First-principles data

When a free-standing wurtzite (P6_3mc) GaN(0001) slab with 7 cation layers (2×2 supercell, 3 OH⁻ added on the face P points toward and 3 H⁺ on the opposite face, 1 substitutional Al_Ga per 35 Å² in the outermost cation layer of that opposite face) is calculated with LDA on r2SCAN+rVV10 geometries (remark: not checked against measurements; sensitive to the arrangement of H), the change in vacuum-level offset upon doping (positive-polarization face minus negative-polarization face) is 0.10 eV. When an isolated slab with 6 metal-atom layers built from bulk P42/nmc HfO₂ in the (101) orientation (indexed on a 3.6 × 3.6 × 5.2 Å cell, with 2 H2O taken up on each face, doped with 1 La for Hf and 1 interstitial H per 45 Å² cell, dopants in the second cation layer at the face with the lower vacuum level before doping) is calculated with LDA on r2SCAN+rVV10 geometries (remark: not checked against measurements; the doped film is only metastable; sensitive to the arrangement of H), the doping-induced change in the vacuum-level step (face with the higher undoped vacuum level minus face with the lower) is 0.82 eV.